Task: estimate the r2SCAN+rVV10 result for a film of gold (001) on lithium niobate (11−20) (remark: this method failed a lab check: a work of adhesion's change between two substrates).
Answer: W_sep 0.68 J/m2, work of adhesion (lesser of the work of separation and twice the metal surface energy) 0.68 J/m2 and contact angle θ 121 deg

Q: What does r2SCAN+rVV10 give for monoclinic zinc tungstate (110) with a cubic carbon (100) overlayer?
A: The W_sep is 1.60 J/m2, the shortest film–substrate distance is 1.43 Å and the interface dipole is -0.44 eV.